First-principles data

Task: estimate the HLE16 result for Be₂ZnCdSTe₃ (C2).
Answer: calculated energy band gap 2.24 eV

Q: What does HSE12 give for the (110) surface of Y3Au2Zn3 (Cmcm) (8.1 Å film)?
A: The calculated energy band gap is 0.00 eV.

Task: estimate the DFT-HSE06 result for the (0 1 0) facet of double perovskite Ca₂CoTeO₆ (8.4 Å film).
Answer: calculated energy band gap 1.64 eV

Experimentally, bulk Ca2SnS4 (orthorhombic) has a band gap of 2.32 eV.
Task: estimate the DFT-HSE06 result for the (1 0 0) facet of Ca₂SnS₄ (Pbam) (17.6 Å film).
Answer: calculated energy band gap 1.41 eV

Task: estimate the DFT-HSE06 result for the (1 1 0) facet of IrNi₃ (P4/mmm) (7.3 Å film).
Answer: calculated energy band gap 0.00 eV

Q: What does r²SCAN+D4 give for Mg₂Cd₃Se₂Te₃ (I4̄m2)?
A: The calculated energy band gap is 1.66 eV.

Q: What does DFT-r2SCAN give for Zr₄CuAu₃AlGa₃ (R3m)?
A: The calculated energy band gap is 0.24 eV.

Task: estimate the EV93 result for CsRb₃Cd₂Pb₂ (Pm).
Answer: calculated energy band gap 0.31 eV

Experimentally, bulk PdBiSe (P213) has a band gap of 0 eV (a metal, no gap).
Task: estimate the MGGAC result for the (0 0 1) facet of padmaite (PdBiSe) (12.8 Å film).
Answer: calculated energy band gap 0.00 eV

Q: What does DFT-HSE06 give for the (100) surface of Ni6SbTe2 (I4mm) (3.8 Å film)?
A: The calculated energy band gap is 0.00 eV.

Q: What does DFT-PBEsol give for the (1 0 0) facet of MnFe₃PtNi₃ (Imm2) (8.9 Å film)?
A: The calculated energy band gap is 0.00 eV.

Task: estimate the DFT-HSE06 result for the (1 0 0) facet of Ba₂Cu₃Se₂O₂ (I4/mmm) (8.0 Å film).
Answer: calculated energy band gap 0.00 eV

Q: What does HISS give for the (101̄0) facet of GdNiAl (P6̄2m) (11.8 Å film)?
A: The calculated energy band gap is 0.00 eV.

Q: What does HSEsol give for the (1 1 0) facet of IrGaGe₂ (Cmcm) (3.6 Å film)?
A: The calculated energy band gap is 0.00 eV.

Task: estimate the PBEsol+DMFT result for the (010) surface of Sc2MnNiO6 (P21/c) (10.7 Å film) (remark: not the ground state).
Answer: calculated energy band gap 1.42 eV

Q: What does DFT-HSE06 give for HfW₂TiO₈ (Immm)?
A: The calculated energy band gap is 0.00 eV.